formula; space group; system; theory; remark; result
Sr-Zn-Sn compound SrZnSn2; P21/m; (010) facet, 4.5 Å thick film; DFT (PBEsol); doubtful; D(E) averaged from about 0.2 eV below to about 0.2 eV above E_F 0.705 states/eV per atom
BaPb2F5I; P4/nmm; (100) surface, 12.0 Å film; HISS; -; ionisation energy 7.27 eV
In8Sn3; C2/m; (110) surface, 8.7 Å film; HISS; -; E_vac − E_F 4.06 eV
Ta-Ru-Rh compound TaRuRh2; P4/mmm; neutral Rh antisite on the Ta site (RhTa), vs. pure elements, 32 atoms/cell; hybrid DFT (HSE06); doubtful: it includes the strain energy of another functional's geometry; formation energy 3.63 eV
Ga2Al3PAs4; R3m; neutral As antisite on the P site (AsP), vs. pure elements, 70 atoms/cell; r2SCAN+D3(BJ)-ATM; -; formation energy 0.10 eV
CsTlTaCl6 (cesium thallium tantalum chloride); P3m1; -; DFT (r2SCAN); -; θ_D^el 133.0 K
VRuCoGa; F-43m; (110) surface, 8.2 Å film; WC; -; magnetization M 0.00 μ_B/atom
Co-Ni-Cu compound CoNiCu; P4/nmm; (100) facet, 3.7 Å thick film; rev-vdW-DF2; -; "D(E) averaged from about 0.2 eV below to about 0.2 eV above E_F 0.986 states/eV per atom; spin polarization around the Fermi energy -68.01 %; largest on-site spin moment 1.829 μB"
Pt2PdGe4 (platinum palladium germanide); R-3m; (10-11) facet, 10.2 Å thick film; DFT (r2SCAN); -; calculated energy band gap 0.00 eV
lithium ozonide; Imm2; (100) facet, 6.8 Å thick film; r2SCAN+rVV10; -; specific surface energy 0.49 J/m²
Hf7ZrFe2Ni2As4; Cm; -; r2SCAN+rVV10; -; heat of formation -0.74 eV atom⁻¹
Mn-Fe-Ni compound Mn2Fe3Ni7; F222; Pt atom occupying a Ni lattice site (PtNi) (site 3 of 5), doped with 14.3% platinum; DFT (r2SCAN); -; "lattice parameter a 5.057 Å; unit-cell parameter b 7.422 Å; length of lattice vector c 15.26 Å; ⟨d⟩ from the doped site to its 12 NNs 2.590 Å; atomic volume change ΔΩ/Ω_0 4.379 %"
Pd-Cu-Al compound Pd2CuAl; I4/mmm; (100) facet, 10.0 Å thick film; r2SCAN+D3(BJ)-ATM; -; D(E) averaged from about 0.2 eV below to about 0.2 eV above E_F 0.356 states/eV per atom
Hf2PdSi2 (hafnium palladium silicide); C2/m; -; DFT (PBEsol); -; D(E) averaged from about 0.4 eV below to about 0.4 eV above E_F 0.416 states/eV per atom
MnFe3B4 (manganese iron boride); Pmm2; Cu atom occupying a Fe lattice site (CuFe) (site 3 of 3), sublattice concentration 1/12; DFT (PBEsol); -; "lattice parameter a 2.873 Å; unit-cell parameter b 2.944 Å; length of lattice vector c 7.417 Å; ⟨d⟩ from the doped site to its 7 NNs 2.182 Å; atomic volume change ΔΩ/Ω_0 0.347 %"
Pd-Zn-Al compound Pd2Zn3Al2; C2/m; -; PET-OMat-S (machine-learned potential); -; lowest ω_opt(Γ) (< 0 if imaginary) 97.04 cm-1
Hf2FeIr2CuGa2; P-4m2; neutral Fe vacancy defect (VFe), vs. pure elements, 32 atoms/cell; r2SCAN+rVV10; doubtful: it includes the strain energy of another functional's geometry; formation energy -0.34 eV
NaLuO2 (sodium lutetium oxide); R-3m; -; DFT (PBEsol); -; calculated direct band gap 3.643 eV
CaLaAgTe3; P21/m; (001) surface, 9.5 Å film; hybrid DFT (HSE06); -; ionisation energy 5.34 eV
Ag-Cu compound AgCu6; I4/mmm; Li atom occupying an Ag lattice site (LiAg), sublattice concentration 1/5; DFT-LDA; doubtful: it includes the strain energy of another functional's geometry; energy of substitution -0.96 eV
Ag-Sn-Bi compound AgSnBi; R-3m; (10-11) facet, 11.5 Å thick film; MACE-MPA-0 (machine-learned potential); -; specific surface energy 0.34 J/m²
ZrCoSi (zirconium cobalt silicide); Pnma; -; hybrid DFT (HSE06); doubtful: it includes the strain energy of another functional's geometry; heat of formation -0.72 eV atom⁻¹
SnGe7C2; I-4m2; (100) facet, 5.6 Å thick film; hybrid DFT (HSE06); doubtful: it includes the strain energy of another functional's geometry; specific surface energy 0.86 J/m²
BaLaCuS3; Cmcm; -; TPSSh; -; calculated energy band gap 2.01 eV
Zr2AgS4; I41/amd; Ta substituting for Zr, 1 in 8; DFT (r2SCAN); -; D(E) averaged from about 0.4 eV below to about 0.4 eV above E_F 0.346 states/eV per atom
NiTe2V2O10; P-1; neutral O vacancy (next to 1 Ni and 2 Te), 30-atom cell, from the pure elements; MS1; doubtful: it includes the strain energy of another functional's geometry; formation energy 2.82 eV
Mn-Al compound MnAl5; P-62m; neutral Mn vacancy defect (VMn), 36-atom host supercell; DFT (PBEsol); -; "net μ_spin per cell 1.037 μB; largest on-site spin moment 0.975 μB"
NaPrS2 (sodium praseodymium sulfide); R-3m; (11-20) facet, 8.1 Å thick film; DFT (PBEsol); -; "average distance from each atom to its closest neighbor 2.713 Å; film thickness (nucleus to nucleus) 6.047 Å; closest atom–atom distance 2.672 Å"
iron monoaluminide; Imma; -; hybrid DFT (HSE06); doubtful: the cells may be in different spin or electronic states, so their differences needn't come from the stated change; magnetization M 1.24 μ_B/atom
Nb5Te4 (niobium telluride); I4/m; (101) facet, 13.7 Å thick film; DFT (PBEsol); -; specific surface energy 1.27 J/m²
Mg2CdZn2Se5 (magnesium cadmium zinc selenide); Imm2; (100) facet, 4.1 Å thick film; DFT-LDA; -; conduction band minimum below the vacuum level 3.60 eV
RuCo2Ni3Cu2; C2/m; -; SevenNet-l3i5 (machine-learned potential); -; bulk modulus B_0 222 GPa